With DFT-r2SCAN, we obtain for RuCa4N4 [P-1] a ratio of bulk modulus to shear modulus of 1.95, a speed of sound (longitudinal) of 6.57 km s⁻¹, a shear-wave speed c_s of 3.63 km s⁻¹, an average sound speed v_avg of 4.04 km s⁻¹, a θ_D of 486 K and a lower limit of lattice thermal conductivity of 1.3 W/m·K. Calculations on Ru2ScSb [Fm-3m] with DFT-r2SCAN yield a ratio of bulk modulus to shear modulus of 1.72, a speed of sound (longitudinal) of 6.06 km s⁻¹, a shear-wave speed c_s of 3.46 km s⁻¹, an average sound speed v_avg of 3.85 km s⁻¹, a θ_D of 455 K and a lower limit of lattice thermal conductivity of 1.1 W/m·K. With DFT-r2SCAN, we obtain for CrAlS3 [Pnma] a ratio of bulk modulus to shear modulus of 1.74, a speed of sound (longitudinal) of 5.28 km s⁻¹, a shear-wave speed c_s of 3.01 km s⁻¹, an average sound speed v_avg of 3.35 km s⁻¹, a θ_D of 364 K and a lower limit of lattice thermal conductivity of 0.84 W/m·K. Calculations on Zn6FeSc2 [C2/m] with DFT-r2SCAN (remark: metallic, and in good metals electrons carry most of the heat) yield a ratio of bulk modulus to shear modulus of 3.35, a speed of sound (longitudinal) of 4.57 km s⁻¹, a shear-wave speed c_s of 2.11 km s⁻¹, an average sound speed v_avg of 2.38 km s⁻¹, a θ_D of 282 K and a lower limit of lattice thermal conductivity of 0.77 W/m·K. Calculations on Al5Ag4 [P-1] with DFT-r2SCAN (remark: metallic, and in good metals electrons carry most of the heat) yield a ratio of bulk modulus to shear modulus of 3.16, a speed of sound (longitudinal) of 4.71 km s⁻¹, a shear-wave speed c_s of 2.22 km s⁻¹, an average sound speed v_avg of 2.50 km s⁻¹, a θ_D of 293 K and a lower limit of lattice thermal conductivity of 0.79 W/m·K. With r2SCAN+rVV10, we obtain for Bi2Se [P-3m1] (remark: metallic, and in good metals electrons carry most of the heat) a ratio of bulk modulus to shear modulus of 1.89, a speed of sound (longitudinal) of 2.69 km s⁻¹, a shear-wave speed c_s of 1.50 km s⁻¹, an average sound speed v_avg of 1.67 km s⁻¹, a θ_D of 157 K and a lower limit of lattice thermal conductivity of 0.32 W/m·K. Calculations on AlGaPd2Sr [P4/nmm] with DFT-r2SCAN (remark: metallic, and in good metals electrons carry most of the heat) yield a ratio of bulk modulus to shear modulus of 3.69, a speed of sound (longitudinal) of 4.21 km s⁻¹, a shear-wave speed c_s of 1.88 km s⁻¹, an average sound speed v_avg of 2.12 km s⁻¹, a θ_D of 233 K and a lower limit of lattice thermal conductivity of 0.60 W/m·K. With DFT-r2SCAN, we obtain for In3Ag2NiY3 [P-62m] (remark: metallic, and in good metals electrons carry most of the heat) a ratio of bulk modulus to shear modulus of 2.25, a speed of sound (longitudinal) of 4.21 km s⁻¹, a shear-wave speed c_s of 2.22 km s⁻¹, an average sound speed v_avg of 2.48 km s⁻¹, a θ_D of 264 K and a lower limit of lattice thermal conductivity of 0.61 W/m·K. With DFT-r2SCAN, we obtain for AuMoNb2 [P4/mmm] (remark: metallic, and in good metals electrons carry most of the heat) a ratio of bulk modulus to shear modulus of 3.65, a speed of sound (longitudinal) of 4.90 km s⁻¹, a shear-wave speed c_s of 2.19 km s⁻¹, an average sound speed v_avg of 2.48 km s⁻¹, a θ_D of 285 K and a lower limit of lattice thermal conductivity of 0.77 W/m·K. With DFT-r2SCAN, we obtain for MoSmO4Cl [C2/m] a ratio of bulk modulus to shear modulus of 3.65, a speed of sound (longitudinal) of 4.77 km s⁻¹, a shear-wave speed c_s of 2.14 km s⁻¹, an average sound speed v_avg of 2.41 km s⁻¹, a θ_D of 273 K and a lower limit of lattice thermal conductivity of 0.73 W/m·K. With r2SCAN+rVV10, we obtain for C7H7Cl2NO2S [P-1] a ratio of bulk modulus to shear modulus of 2.31, a speed of sound (longitudinal) of 3.35 km s⁻¹, a shear-wave speed c_s of 1.76 km s⁻¹, an average sound speed v_avg of 1.97 km s⁻¹, a θ_D of 261 K and a lower limit of lattice thermal conductivity of 0.76 W/m·K. With DFT-r2SCAN, we obtain for CuHf3C [Cmcm] (remark: metallic, and in good metals electrons carry most of the heat) a ratio of bulk modulus to shear modulus of 1.82, a speed of sound (longitudinal) of 4.70 km s⁻¹, a shear-wave speed c_s of 2.65 km s⁻¹, an average sound speed v_avg of 2.94 km s⁻¹, a θ_D of 345 K and a lower limit of lattice thermal conductivity of 0.86 W/m·K. Calculations on Nb2Li6O7 [P-1] with DFT-r2SCAN yield a ratio of bulk modulus to shear modulus of 1.53, a speed of sound (longitudinal) of 7.09 km s⁻¹, a shear-wave speed c_s of 4.19 km s⁻¹, an average sound speed v_avg of 4.64 km s⁻¹, a θ_D of 645 K and a lower limit of lattice thermal conductivity of 1.9 W/m·K. Calculations on Hf2Ti3Cu2 [R3m] with DFT-r2SCAN (remark: metallic, and in good metals electrons carry most of the heat) yield a ratio of bulk modulus to shear modulus of 2.73, a speed of sound (longitudinal) of 4.59 km s⁻¹, a shear-wave speed c_s of 2.28 km s⁻¹, an average sound speed v_avg of 2.55 km s⁻¹, a θ_D of 296 K and a lower limit of lattice thermal conductivity of 0.77 W/m·K. Calculations on K2BaCr2O8 [R-3m] with DFT-r2SCAN yield a ratio of bulk modulus to shear modulus of 2.14, a speed of sound (longitudinal) of 4.37 km s⁻¹, a shear-wave speed c_s of 2.34 km s⁻¹, an average sound speed v_avg of 2.62 km s⁻¹, a θ_D of 313 K and a lower limit of lattice thermal conductivity of 0.81 W/m·K. Calculations on PbGeS3 [P2_1/c] with r2SCAN+rVV10 yield a ratio of bulk modulus to shear modulus of 1.53, a speed of sound (longitudinal) of 3.18 km s⁻¹, a shear-wave speed c_s of 1.88 km s⁻¹, an average sound speed v_avg of 2.08 km s⁻¹, a θ_D of 212 K and a lower limit of lattice thermal conductivity of 0.45 W/m·K.